First-principles data

GaIn7Se8 (space group No. 8), 2D form, 2 ML by r2SCAN+D3(BJ)-ATM => m_h* (harmonic average over directions) 2.938 m0
Mg4SrO5 (space group No. 12) by r2SCAN => m_h* (harmonic average over directions) 0.988 m0